Calculated properties

tetragonal MnCu3Sb2 (manganese copper antimonide) (space group P4mm, tetragonal) by r2SCAN → density 7.91 g/cm³, energy above competing phases 67 meV/atom, cohesive energy 3.34 eV/atom, states at Fermi level 0.27 per eV per atom
rhombohedral Ta8Se7S7 (space group R3, rhombohedral) by r2SCAN+rVV10 → density 8.64 g/cm³, energy above competing phases 27 meV/atom, cohesive energy 5.95 eV/atom, states at Fermi level 0.31 per eV per atom
tetragonal VInHg4Rb8Si2Te16 (space group P-42m, tetragonal) by r2SCAN+rVV10 → density 5.59 g/cm³, energy above competing phases 40 meV/atom, cohesive energy 2.77 eV/atom
orthorhombic Ir3Ru9Pr5CsSi10Sb2 (space group Pmm2, orthorhombic) by r2SCAN → density 8.19 g/cm³, energy above competing phases 70 meV/atom, states at Fermi level 0.47 per eV per atom
tetragonal MgGeN2 (magnesium germanium nitride) (space group I-42d, tetragonal) by r2SCAN → density 4.42 g/cm³, energy above competing phases 26 meV/atom, cohesive energy 4.49 eV/atom [experiment: MgGeN2 (Pna21): density = 4.41 g/cm³ (X-ray density, X-ray powder diffraction)]
trigonal Au2Mo2CO2 (space group P-3m1, trigonal) by r2SCAN → density 11.50 g/cm³, energy above competing phases 53 meV/atom, cohesive energy 5.38 eV/atom, states at Fermi level 0.16 per eV per atom
W2Te3Se (space group Pmn21) by r2SCAN+rVV10 → density 9.09 g/cm³, energy above competing phases 12 meV/atom, cohesive energy 4.73 eV/atom, states at Fermi level 0.18 per eV per atom
monoclinic Co-Rh compound Co2Rh (space group C2/m, monoclinic) by r2SCAN → density 10.13 g/cm³, energy above competing phases 10 meV/atom, cohesive energy 4.98 eV/atom, states at Fermi level 0.78 per eV per atom
δ3-molybdenum mononitride by r2SCAN → density 9.09 g/cm³, cohesive energy 5.72 eV/atom, states at Fermi level 0.34 per eV per atom [experiment: MoN (hexagonal): density = 9.2 g/cm³ (298 K)]
hexagonal LuV17B36 (lutetium vanadium boride) (space group P6/mmm, hexagonal) by r2SCAN → density 5.55 g/cm³, energy above competing phases 18 meV/atom, cohesive energy 6.41 eV/atom, states at Fermi level 0.37 per eV per atom
ZrGeSi2Te6 (space group R3) by r2SCAN+D4 → density 5.23 g/cm³, energy above competing phases 18 meV/atom
triclinic Al2In2Zn3CdAs4S4 (space group P1, triclinic) by r2SCAN → density 4.56 g/cm³, energy above competing phases 44 meV/atom, cohesive energy 3.24 eV/atom
orthorhombic Mg29Ag2GeO32 (space group Cmmm, orthorhombic) by r2SCAN → density 4.06 g/cm³, energy above competing phases 81 meV/atom, cohesive energy 5.06 eV/atom
triclinic Bi4O7 (bismuth oxide) (space group P-1, triclinic) by r2SCAN+rVV10 → density 9.32 g/cm³, energy above competing phases -9 meV/atom, cohesive energy 4.00 eV/atom
cubic Ir-Cu-Al compound Ir3CuAl4 (space group Im-3m, cubic) by r2SCAN → density 11.64 g/cm³, energy above competing phases 54 meV/atom, cohesive energy 5.78 eV/atom, states at Fermi level 0.37 per eV per atom
LaY2W2N7 (space group Cmc21) by r2SCAN → density 8.13 g/cm³, cohesive energy 6.45 eV/atom
orthorhombic BaIrSi (barium iridium silicide) (space group Cmce, orthorhombic) by r2SCAN → density 7.51 g/cm³, cohesive energy 5.45 eV/atom, states at Fermi level 0.355 per eV per atom
trigonal AlBePSe (space group P3m1, trigonal) by r2SCAN+rVV10 → density 3.19 g/cm³, energy above competing phases 48 meV/atom, cohesive energy 4.26 eV/atom
hexagonal Ti2W3N6 (titanium tungsten nitride) (space group P63/mcm, hexagonal) by r2SCAN → density 10.70 g/cm³, energy above competing phases -21 meV/atom, cohesive energy 6.71 eV/atom, states at Fermi level 0.11 per eV per atom
SiBCP (space group R3m) by r2SCAN+rVV10 → density 3.03 g/cm³, energy above competing phases 118 meV/atom, cohesive energy 5.89 eV/atom
orthorhombic TiB (titanium monoboride) (space group Cmmm, orthorhombic) by r2SCAN → density 4.36 g/cm³, cohesive energy 6.18 eV/atom, states at Fermi level 0.301 per eV per atom [experiment: TiB (Pnma): density = 4.57 g/cm³, cohesive energy = 279 kcal/mol (298 K)]
LiAlSn2F12 (space group R-3) by r2SCAN → density 4.24 g/cm³, energy above competing phases 7 meV/atom, cohesive energy 4.43 eV/atom
tetragonal ScSbO4 (space group I41/a, tetragonal) by r2SCAN+rVV10 → density 5.44 g/cm³, energy above competing phases -80 meV/atom, cohesive energy 5.69 eV/atom
tetragonal Zn2LaRbSb2O (space group P4/nmm, tetragonal) by r2SCAN+rVV10 → density 5.96 g/cm³, energy above competing phases 55 meV/atom, cohesive energy 3.69 eV/atom, states at Fermi level 0.06 per eV per atom